First-principles data

Within r2SCAN+rVV10, Al2InAs3 (010) in Cc, monoclinic is found to have an electron affinity χ from a semilocal functional of 3.72 eV and a semilocal ionisation potential IP = E_vac − EV of 5.44 eV.

Within HSE06, AlCuSi2TeSe5 in P2, monoclinic is found to have a calculated minimum direct band gap of 1.84 eV and a calculated E_gap with SO coupling of 1.80 eV.